According to r2SCAN meta-GGA, monoclinic BaGe₂Y (space group P2₁/m) has a calculated electronic band gap of 0.00 eV.
According to r2SCAN meta-GGA, monoclinic CaGeO₆SrTi (space group Pc) has a calculated electronic band gap of 3.40 eV.
According to r2SCAN+rVV10, TeO2 (space group P21/c) has a calculated electronic band gap of 3.19 eV. Experiment gives TeO2 (amorphous) an optical gap of 3.37 eV.
According to r2SCAN+U+rVV10, orthorhombic Cl₅Cs₂MoO (space group Cmcm) has a calculated electronic band gap of 2.70 eV.
According to HSE06 hybrid DFT, monoclinic BiKNa₂O₄ (space group P2/c) has a calculated electronic band gap of 2.56 eV.
According to HSE06 hybrid DFT, tetragonal AgAlS₄Si (space group I4̄) has a calculated electronic band gap of 4.03 eV.
According to r2SCAN+U+rVV10, triclinic CoO₇Ta₂ (space group P1̄) has a calculated electronic band gap of 1.43 eV.
At the r2SCAN+rVV10 level, monoclinic As₂O₅ (space group C2/c) shows a calculated electronic band gap of 2.64 eV.
At the r2SCAN meta-GGA level, monoclinic KLaN₂Ni (space group C2/m) shows a calculated electronic band gap of 0.00 eV.
According to r2SCAN meta-GGA, monoclinic Hf₃MoN₆ (space group P2₁/c) has a calculated electronic band gap of 0.00 eV.
At the r2SCAN meta-GGA level, cubic Re₂SiTa (space group Fm3̄m) shows a calculated electronic band gap of 0.00 eV.
At the HSE06 hybrid DFT level, monoclinic CrLi₂MnO₅Sc (space group Cc) shows a calculated electronic band gap of 3.58 eV.